Calculated properties

Task: estimate the DFT-r2SCAN result for a neutral Ca-on-La antisite in CaLaTi2O6 in R32 (40-atom cell).
Answer: mean density of states in a window of roughly ±0.4 eV centred on E_F 0.253 states/eV per atom

Task: estimate the DFT-r2SCAN result for N substituting for C in B2 C2 Hf1 Sr1 in P-3m1 (on 1 of 8 sublattice sites).
Answer: mean density of states in a window of roughly ±0.4 eV centred on E_F 0.223 states/eV per atom

Task: estimate the DFT-PBEsol result for In2 Mg1 Ni1 Rh4 in P4/mmm.
Answer: mean density of states in a window of roughly ±0.4 eV centred on E_F 0.729 states/eV per atom, spin polarisation near the Fermi level -32.48 % and maximum spin magnetic moment on a single atom 0.886 μB

Q: What does optB88-vdW give for As substituting for S (next to 2 Cu and 2 Fe) in Cu1 Fe2 S3 in Pnma (on 1 of 12 sublattice sites) (remark: doubtful: the run may have ended in a false, metastable or unconverged electronic or spin state)?
A: The mean density of states in a window of roughly ±0.4 eV centred on E_F is 0.705 states/eV per atom.

Q: What does r2SCAN+SOC give for Al6 Hf3 Nb3 Pd4 in Amm2?
A: The mean density of states in a window of roughly ±0.4 eV centred on E_F is 0.538 states/eV per atom.

Q: What does DFT-HSE06 give for Ce substituting for Zr in B1 zirconium carbide (on 1 of 16 sublattice sites)?
A: The mean density of states in a window of roughly ±0.4 eV centred on E_F is 0.115 states/eV per atom.

Task: estimate the DFT-HSE06 result for a neutral Si vacancy defect in Ca2 Ir1 Si1 in R3m (periodic cell with 28 atoms).
Answer: mean density of states in a window of roughly ±0.4 eV centred on E_F 0.526 states/eV per atom

Q: What does DFT-r2SCAN give for a neutral Al-on-Ag antisite in Ag2 Al7 Mg3 in R-3m (periodic cell with 48 atoms)?
A: The mean density of states in a window of roughly ±0.4 eV centred on E_F is 0.319 states/eV per atom.

Q: What does optB88-vdW give for a neutral Sn-on-Ga antisite (site 3 of 4) in Ag1 Ca2 Ga6 Sn1 in P-4m2 (periodic cell with 30 atoms)?
A: The mean density of states in a window of roughly ±0.4 eV centred on E_F is 0.273 states/eV per atom.

Q: What does HSE12+SOC give for a neutral C vacancy defect (next to 3 Nb and 3 Ta) in C6 Nb2 Ta3 Ti1 in P-1 (periodic cell with 24 atoms)?
A: The mean density of states in a window of roughly ±0.4 eV centred on E_F is 0.246 states/eV per atom.

Task: estimate the rVV10 result for Bi3 Ge4 In1 Te10 in Pm.
Answer: mean density of states in a window of roughly ±0.4 eV centred on E_F 0.263 states/eV per atom

Q: What does vdW-DF2 give for NiAs-type PtSn in P63/mmc?
A: The mean density of states in a window of roughly ±0.4 eV centred on E_F is 0.379 states/eV per atom.